r2SCAN+rVV10 run on Ba2SeS (space group Pmmn, No. 59) finished: elastic shear modulus = 25.0 GPa, Young's modulus = 62.9 GPa, Poisson's ratio σ = 0.26, mass density = 4.66 g cm⁻³, K = 43.5 GPa, universal anisotropy index (5G_V/G_R + K_V/K_R − 6) = 1.0
r2SCAN+rVV10 run on GaSeS (space group P1) finished: elastic shear modulus = 19.0 GPa, Young's modulus = 46.9 GPa, Poisson's ratio σ = 0.23, mass density = 4.30 g cm⁻³, K = 24.2 GPa, universal anisotropy index (5G_V/G_R + K_V/K_R − 6) = 4.2